Simulation summary

Q: What does PBEsol give for NaInClI (P4/mmm)?
A: The electron effective mass m* is 0.18 mₑ.

Task: estimate the WC result for MgCdZnTe3 (P3m1).
Answer: electron effective mass m* 0.10 mₑ

Task: estimate the PBEsol result for Na2SbNO6 (R32) (remark: doubtful).
Answer: electron effective mass m* 0.80 mₑ

Task: estimate the PBEsol result for Ta2O5 (Cmmm) (-0.8% strain applied along the [100] axis) (remark: doubtful).
Answer: electron effective mass m* 0.40 mₑ

Q: What does PBEsol give for CsInCl4 (P4_2/nmc) ((001) in-plane biaxial strain of -1.5%)?
A: The electron effective mass m* is 0.58 mₑ.

Q: What does PBE+D3 give for ordered Cd0.5Hg0.5CaS2 (P3m1)?
A: The electron effective mass m* is 0.16 mₑ.

Q: What does PBE give for anti-Ruddlesden–Popper Ca4As2O (+2% strain applied along the [001] axis)?
A: The electron effective mass m* is 0.27 mₑ.

Task: estimate the LDA result for BaPbW2O8 (I-4).
Answer: electron effective mass m* 1.15 mₑ

Q: What does PBEsol give for SnWO5 (Pm) (+4.5% shear strain between [001] and [010]) (remark: doubtful: the cells may differ in a second way, such as a distortion that only some of them made, so their differences needn't come from the stated change)?
A: The electron effective mass m* is 0.55 mₑ.

Q: What does PW91 give for cubic PbZrO3 (Pm-3m)?
A: The electron effective mass m* is 0.28 mₑ.

Q: What does SCAN give for Cs2PtC2 (P-3m1)?
A: The electron effective mass m* is 0.31 mₑ.

Q: What does PBE give for ordered KSnP0.5Sb0.5 (P3m1) (remark: doubtful: the gap is so narrow that the bands may be inverted)?
A: The electron effective mass m* is 0.45 mₑ.